Simulation summary

| crystal | case | functional | remark | result |
|---|---|---|---|---|
| coherently strained Al₀.₂₅Ga₀.₇₅As on GaAs(001) | Ga atom (bonded to 1 H at 1.89 Å and 3 As at 2.40 to 2.41 Å; bonded to the added H; 6.7 Å into the Al0.25Ga0.75As from the interface) at interstitial H (charge +1; 5.6 Å into the Al0.25Ga0.75As from the interface) in a stack | HSE06 ΔSCF | atoms' shifts narrowly missed their lab check; one small model of the interface; the alloy is an ordered stand-in | Ga 2p binding energy shift with respect to the same atom without the defect 0.81 eV |
| underdense amorphous InGaZnO₄ of density 5.53 g/cm³ | Ga atom (bonded to 5 O; to 4 O without the defect; 3.55 Å from the defect) at an O vacancy holding one H (charge -1; as H on metal; the missing O was bonded to 3 In and 1 Zn; nearest metals Zn at 2.1 Å, In at 2.3 Å, In at 2.5 Å, In at 2.5 Å and In at 2.8 Å) | r2SCAN | such values missed their lab check; a learned potential made the glass; it may ionize in a larger cell; metals trap two of the electrons, and in HSE06 such forms are almost never as stable as charge +1 | ⁷¹Ga quadrupolar coupling constant C_Q -5.4 MHz; electric-field-gradient (EFG) asymmetry η 0.65 |
| a bilayer of MoSiGeN4 (N-Ge-N-Mo-N-Si-N from the bottom) on MoSi2N4 sliding from AbBcBbA BcCaCcB to AbBcBbA CaAbAaC stacking | sites lettered from the bottom, anions in capitals, strained to a common lattice | LDA | not checked against measurements | peak interlayer shear stress (out of AbBcBbA BcCaCcB stacking) 530 MPa |
| P-3m1 HfS₂ doped with 3.1×10^20 cm^-3 As on S sites (1.04% substitution) | periodically doped bulk layered solid, neutral dopants, cell held at the pristine r2SCAN+rVV10 size and shape, no spin-orbit interaction | r²SCAN on r²SCAN+rVV10 geometries | not checked against measurements | energy shift of the bottom of the conduction band on doping, with the cores of the host atoms lined up 0.009 eV; Bloch character retained by the conduction band edge 100 %; As-projected weight of the conduction-band edge 0.1 %; energy of the minority-spin conduction band edge relative to the majority-spin edge 0.004 eV |
| Si(110) with one chemisorbed hydrogen atom on every atop site | one impact of a neutral 25 eV Ar atom, along the normal, straight-in line passing 1.30 Å from H (z = +1.2 Å) and 1.31 Å from Si (z = 0), z from the top, slab at 0 K | r²SCAN molecular dynamics | one trajectory, not a mean | final E_k(remaining atoms) at t = 435 fs 6.92 eV; potential-energy increase ΔE_p in the final frame, at 435 fs 11.26 eV; energy dissipated by the damping representing the surrounding solid by the end of the 435 fs run 4.92 eV |
| amorphous HfAl2O5 | reaction Hf-O + NH3 → Hf-NH2 + H-O of one molecule with one Hf-O bond, at one 1.96 Å bond picked for a low product, with the attacked Hf bonded to 6 O, and the leaving O to 2 Hf at an angle of 139° to the bond | r²SCAN+rVV10 | a learned potential made the glass; other bonds change too; leaves out any barrier to the bond's final parting | zero-point energy correction to the transition-state energy relative to the free gas and the empty glass 0.03 eV |
| hydroxylated α-cristobalite SiO₂(101) (single silanols, 4.9 OH/nm²) | band of the torsion of OH bonded to Si (2 modes per cell) at the reacting site before the step Zr-O-H* + HfCl4 → Zr-O-HfCl3* + HCl (earlier: ZrCl4 binds at O-H and loses Cl as HCl, then H2O replaces the grafted group's Cl with OH, releasing HCl (three times)), 1.6 nm² surface cell | rev-vdW-DF2 | such values missed their lab check in r2SCAN+rVV10 | intensity-weighted mean harmonic frequency 804 cm⁻¹ |
| reaction Ti(C2H5)CpCl2* → TiCpCl2* + C2H5* on Al-terminated Al3Ti(110) | - | harmonic transition-state theory on r²SCAN+rVV10//rev-vdW-DF2 | the same calculation in rev-vdW-DF2 missed its lab check on barriers; a bond is so stretched that an adsorbate may be little more than its pieces; may include the slab's own magnetism; no saddle was found on the path | log10 of the forward rate constant in s⁻¹ at 200 °C 9.5; log10 of the forward rate constant in s⁻¹ at 300 °C 10.4; log10 of the forward rate constant in s⁻¹ at 400 °C 10.9 |